Simulation summary

[DFT-PBE] HfVO4 (space group P-4m2): volume = 10.4 Å³ per atom